Simulation summary

crystal  space group  system  method  remark  result  measured
Ga2S3  No. 109  -  r²SCAN  -  lowest optical phonon frequency at Γ (imaginary shown as negative) 72.56 cm^-1  -
zinc-blende CdTe  F-43m  at 2 GPa  r²SCAN  -  cell parameter a 6.462 Å; ρ 5.909 g/cm³; average nearest-neighbour interatomic distance 2.798 Å; shortest Te–X distance (X in the first shell) 2.798 Å; distance from Te to its farthest first-shell neighbor 2.798 Å; ΔV/V -4.355 %  CdTe (sphalerite, F-43m) at ambient pressure: density 5.8569 g/cm³ (298 K, X-ray density); CdTe (zincblende, F-43m) at ambient pressure: a = 6.481 Å (300 K)
ZrSrN2  No. 166  -  PET-MAD-S 1.6 (machine-learned potential)  -  formation energy per atom -1.6 eV per atom  -
Zn3S2Te  Imm2  -  HSE  -  cell parameter a 4.010 Å; lattice parameter b 12.03 Å; c 5.644 Å; ρ 4.733 g/cm³; average nearest-neighbour interatomic distance 2.399 Å; avg. distance from Zn to its 4 NNs 2.458 Å  -
NiZr2La  No. 123  -  GGA-PBEsol  -  ρ0λ averaged over transport directions 12.59 10⁻¹⁶ Ω m²; ab-plane ρ × λ 13.13 10⁻¹⁶ Ω m²; c-axis resistivity–mean free path product 11.62 10⁻¹⁶ Ω m²; Poisson's ratio (Voigt–Reuss–Hill average) 0.333; longitudinal sound speed in the polycrystalline material 3.965 km s⁻¹; aggregate shear-wave velocity VS 1.985 km s⁻¹  -
Cu2Mg2Ca  No. 139  -  r²SCAN  -  formation energy per atom -0.1 eV per atom  -
Sn3Ge2  No. 44  pressure: 0.5 GPa  HSE  -  average volume per atom 30 Å³ per atom  -
CoYSi  No. 129  -  HISS  doubtful: it relaxed to a cell whose proportions differ from the given one's by over 8%  magnetic moment 0.6 Bohr magnetons per atom  -
Ni4Fe  No. 71  biaxial ε∥ = +1.5%, (100) plane  GGA-PBEsol  -  electronic density of states near the Fermi level (within about 0.2 eV) 1.189 states/eV per atom; near-EF spin polarization -72.07 %; largest local spin magnetic moment μ_spin 2.702 Bohr magnetons; strain energy 6.497 meV per atom; mean in-plane stress σ∥ (positive = tensile) 6.412 GPa  -
MoW3S4O4  No. 6  under uniaxial strain of -3% in the [100] direction  rVV10  -  average volume per atom 15 Å³ per atom  -
Ni2Rh3TiHf2B  No. 38  -  GGA-PBEsol  -  theoretical energy band gap 0.0 eV  -
Sr2SI2  No. 166  -  PET-OMAD-S+D3(BJ) (machine-learned potential)  -  average volume per atom 34 Å³ per atom  -
Zn2Si  P-3m1  on the lattice of Zn2Ga  rSCAN  -  electronic density of states near the Fermi level (within about 0.2 eV) 0.290 states/eV per atom; average Fermi velocity 12.44 10⁵ m/s  -
MoW3S5Se3  No. 156  under uniaxial strain of +0.8% in the [11-20] direction  rVV10  -  lowest optical phonon frequency at Γ (imaginary shown as negative) 15.18 cm^-1  -
Sn3O4  P21/c  +1.2% biaxial strain in the (100) plane  rVV10  -  average volume per atom 17 Å³ per atom  -
MoTa2C2Si  No. 107  -  GGA-PBEsol  -  ab-plane ρ × λ 9.378 10⁻¹⁶ Ω m²; c-axis resistivity–mean free path product 73.80 10⁻¹⁶ Ω m²; Poisson's ratio (Voigt–Reuss–Hill average) 0.273; longitudinal sound speed in the polycrystalline material 6.014 km s⁻¹; aggregate shear-wave velocity VS 3.358 km s⁻¹; θD^el 471.1 K  -
CrNi3Zn2  P4/mmm  on the lattice of MoNi3Zn2  GGA-PBEsol  without LO-TO splitting  highest Γ-point phonon frequency 259 cm^-1  -
Ba2TiMnO6  Fm-3m  -  r²SCAN  not the ground state  average volume per atom 12 Å³ per atom  -
Cd3Hg2Te5  R3m  -  Stillinger-Weber (force field)  -  GH 17.61 GPa; Young's modulus (Voigt–Reuss–Hill average) 46.42 GPa; elastic constant C11 68.17 GPa; elastic constant C12 30.87 GPa; elastic constant C13 28.47 GPa; elastic constant C33 70.43 GPa  -
AlLiSe2  No. 115  -  r²SCAN  doubtful  hole conductivity effective mass (directional harmonic mean) 1.023 m_0  -
ZnCoZr  No. 63  uniaxial ε_[001] = +1.6%, ε⊥ = 0  r²SCAN  -  theoretical energy band gap 0.0 eV  -
ZrAuIn  F-43m  -  vdW-DF3-opt2  -  average volume per atom 22 Å³ per atom  -
RbCs2Br3F6  No. 12  -  r²SCAN  -  average volume per atom 30 Å³ per atom  -
Al2Ga4InSb7  No. 160  -  GGA-PBEsol  doubtful  lattice thermal conductivity κ⊥ (normal to c) at 300 K 14.59 W/(m·K); lattice contribution to the c-axis thermal conductivity at 300 K 9.746 W/(m·K)  -